## largely disordered Ni3Ca–amorphous HfO2 interface
r2SCAN results
remark: a learned potential made the glass; this method failed its lab check
effective work function: 3.840 eV

## Hf3Si2 in contact with diamond(111)
r2SCAN results
energy per unit interface area: 3.35 J m-2

## I-42d CuAlSe2(110) on F-43m ZnSe(110)
r²SCAN+rVV10 with HSE06 band edges results
remark: this method missed its lab check
conduction band step from ZnSe to CuAlSe2: 0.33 eV

## NiTa–amorphous HfO2 interface
r2SCAN results
remark: a learned potential made the glass
work function Φ of the detached electrode: 4.192 eV
work of separation W_sep without relaxation: 2.967 J m-2

## Pm-3m Sr3SnO(100)/P42/nmc ZrO2(001)
r²SCAN+rVV10 with HSE06 band edges results
remark: this method failed a lab check: a barrier's change between two metals on one substrate
ΦBn: 0.82 eV
ΦBp: 4.87 eV

## Cmc21 BaMgF4(010) on P63/mmc WS2(0001)
r²SCAN+rVV10 results
work of separation per unit area: 0.31 J m-2
smallest cross-interface atomic separation: 2.95 Å
potential step due to the interface dipole: -0.21 eV

## amorphous B0.6Si0.4O1.7 on GaN
r²SCAN with hybrid band edges results
remark: a learned potential made the glass; this method failed a lab check: barrier for electrons
conduction band step from GaN to B0.6Si0.4O1.7: 4.681 eV

## I4/mcm Ta2B(211) on R-3m NaScO2(10-11)
r²SCAN+rVV10 results
remark: this method failed a lab check: work of separation
work of separation per unit area: 1.81 J m-2

## R-3m SrSn2As2(0001)/P63/mmc SrIn2P2(0001)
r²SCAN+rVV10 with HSE06 band edges results
remark: this method failed a lab check: a barrier's change between two metals on one substrate
ΦBn: 1.17 eV
ΦBp: -0.17 eV

## F-43m AlP(110) deposited on Pnma SrTa2O6(001)
r²SCAN+rVV10 with HSE06 band edges results
valence band step from SrTa2O6 to AlP: 2.82 eV
conduction band step from SrTa2O6 to AlP: 0.29 eV

## Fm-3m Th(111) on Fm-3m DyH2(111)
r²SCAN+rVV10 results
work of separation per unit area: 1.91 J m-2
smallest cross-interface atomic separation: 2.39 Å
contact potential difference (CPD): 0.64 eV

## Fm-3m Au(111) on Pnnm In4Te3(010)
r²SCAN+rVV10 results
remark: this method failed a lab check: work of separation
work of separation per unit area: 0.71 J m-2

## crystalline MoZrC2 on amorphous HfSiO4
r2SCAN results
remark: a learned potential made the glass; this method failed its lab check
effective work function: 4.350 eV

## P-6m2 NbN(10-10) on I4/mmm CaO2(001)
r²SCAN+rVV10 results
remark: this method failed a lab check: work of separation
work of separation per unit area: 0.50 J m-2

## I-42d CuGaSe2(110) deposited on F-43m GaP(110)
HSE06 results
remark: this method missed its lab check
conduction band step from GaP to CuGaSe2: -0.66 eV

## Pnma Cs2S(001) on I4mm BaSrTi2O6(110) [perovskite (100)]
r²SCAN+rVV10 results
work of separation per unit area: 0.57 J m-2
smallest cross-interface atomic separation: 2.35 Å
potential step due to the interface dipole: -1.71 eV

## VIr on Ge(111)
r2SCAN results
energy per unit interface area: 0.89 J m-2

## Sb(0001) on TiO2(110) (brookite structure)
r²SCAN+rVV10 results
interfacial separation: 2.50 Å

## R-3 CaSnF6(01-12) on P63/mmc LiNbO2(0001)
r²SCAN+rVV10 results
work of separation per unit area: 0.72 J m-2
smallest cross-interface atomic separation: 1.90 Å
potential step due to the interface dipole: 3.51 eV

## Fm-3m Co2MnSi(110) on F-43m SiC(110)
r²SCAN+rVV10 results
remark: this method failed a lab check: work of separation
work of separation per unit area: 2.89 J m-2

## ZrB12 on AlGaN2(0001)
r²SCAN with HSE06 band edges results
remark: this method failed its lab check
ΦBn: 2.42 eV
ΦBp: 1.76 eV

## GaN channel with an amorphous La0.5Mg0.5O0.91N0.23 dielectric
r²SCAN with hybrid band edges results
remark: a learned potential made the glass
valence band step from La0.5Mg0.5O0.91N0.23 to GaN: -0.678 eV

## Pm-3m Ni3Ge(111) on Pnma Ca2Ge(100)
r²SCAN+rVV10 results
remark: this method failed a lab check: work of separation
work of separation per unit area: 1.53 J m-2

## interfacial Na_i in Si0.75Ge0.25/Si(001), 1.69×10¹⁴ atoms/cm²
HSE06 results
remark: the alloy is an ordered stand-in
E_seg (from bulk Si): -0.16 eV
interfacial segregation energy relative to bulk Si0.75Ge0.25: 0.02 eV
impurity energy in bulk Si0.75Ge0.25 relative to bulk silicon: -0.17 eV

## Ir(001)–ZrO2(100) (polar orthorhombic hafnia type) interface
r²SCAN+rVV10 with HSE06 band edges results
ΦBn: 2.11 eV

## Pnma SrHfO3(101) on P63/mmc Ru(10-10)
r²SCAN+rVV10 results
remark: an idealized interface; this method failed its lab check
static (relaxed-ion) inverse interfacial capacitance: 0.6 m²/F
ΔEOT in the static (relaxed-ion) limit: 0.2 Å

## F-43m InP(111)B on Fddd RuAl2(001)
r²SCAN+rVV10 results
work of separation per unit area: 2.13 J m-2
smallest cross-interface atomic separation: 2.47 Å
potential step due to the interface dipole: 1.26 eV

## Er2Pt in contact with Si(110)
r2SCAN results
energy per unit interface area: 0.09 J m-2

## largely disordered Re3Pb–amorphous ZrO2 interface, interfacial oxygen 2 nm⁻²
r2SCAN results
remark: a learned potential made the glass; this method failed its lab check
effective work function: 4.262 eV

## Sr3Pt–amorphous Al2O3 interface
r²SCAN with HSE06 band edges results
remark: a learned potential made the glass; doubtful
ΦBp: 5.218 eV

## BaSi in contact with Si(001), with Er segregated at the interface
r²SCAN with HSE06 band edges results
remark: this method failed its lab check; 4f levels left out
ΦBn: 0.19 eV
ΦBp: 0.93 eV

## Ag3Sb in contact with AlGaAs2(001)
r²SCAN with HSE06 band edges results
remark: this method failed its lab check
ΦBn: 1.20 eV
ΦBp: 0.54 eV